Computed values

According to r2SCAN+rVV10, orthorhombic TaNi₂Te₂ (Pnma) has a reflection dip wavelength λ_dip of 470 nm and a R at the reflectance dip of 42 %.
According to r²SCAN, rhombohedral YHfP₂ (R3̄m) has a reflection dip wavelength λ_dip of 700 nm and a R at the reflectance dip of 27 %.
At the r²SCAN level, orthorhombic Sr₂In₃Ge (Pmm2) shows a reflection dip wavelength λ_dip of 480 nm and a R at the reflectance dip of 44 %.
At the r²SCAN level, tetragonal Ta₅Nb₄W (P4/mmm) shows a reflection dip wavelength λ_dip of 560 nm and a R at the reflectance dip of 45 %.